{"formula": "bridgmanite (magnesium metasilicate)", "sg": "Pnma", "xc": "r²SCAN with HSE06 band edges", "p type limit above valence band [eV]": 1.27, "n type limit below conduction band [eV]": 2.98}
{"formula": "zinc-blende GaAs", "sg": "F-43m", "case": "Ga on As's site next to Sn on Ga's site", "xc": "hybrid DFT (HSE06)", "remark": "Ga_As–Sn_Ga(+1) can rearrange into a lower defect", "binding energy (positive if they attract) (Ga_As(0) + Sn_Ga(+1) → Ga_As–Sn_Ga(+1)) [eV]": 0.49}
{"formula": "Ca2BiO2(AsO4)", "sg": "Cmc21", "case": "N on O's site, site 4a at 0 0.18 0.76, in the growth that favours it most", "xc": "r²SCAN with HSE06 band edges", "formation energy with Fermi level at valence band top (charge +1) [eV]": 2.71, "formation energy with Fermi level at valence band top (charge 0) [eV]": 3.06, "formation energy with Fermi level at valence band top (charge -1) [eV]": 4.83}
{"formula": "triclinic PtSi3P2", "sg": "P1", "case": "V_Pt defect, 1a (0, 0, 0)", "xc": "r²SCAN with HSE06 band edges", "unpaired electrons (charge 0)": 0.00, "unpaired electrons (charge -1)": 1, "unpaired electrons (charge -2)": 0.00}